Computed values

| crystal | system | method | remark | O 1s binding energy shift without final-state effects, relative to the O average in the defect-free film [eV] | ΔE_B(O 1s, initial state) with respect to the same site in the defect-free cell [eV] |
|---|---|---|---|---|---|
| low-density a-InGaZnO4 (ρ = 5.24 g/cm³) | O atom (bonded to 2 In and 2 Ga; to 1 In and 2 Ga without the defect; 2.41 Å from the defect) at interstitial H (charge -1; as H on metal; nearest metals Ga at 1.6 Å, Ga at 1.8 Å, Ga at 2.6 Å, Zn at 2.7 Å and Zn at 3.4 Å) | r²SCAN | not checked against measurements; a learned potential made the glass; usually not the lowest form at this charge; without the cell's charged background, about 0.2 eV higher per unit of positive charge; with the core hole its sign may differ | 0.30 | -0.37 |